- wurtzite aluminum nitride (P63mc, No. 186), point defect Ti_Al, charge 0, spin 1/2, about Cs symmetry, nucleus: Al with 4 N at 1.88 to 1.90 Å, 3.03 Å from the atom with the most spin, mean of 2 alike: r2SCAN on HSE06 geometries e²qQ/h of ²⁷Al -1.77 MHz, local spin population from Voronoi analysis 0.005 electrons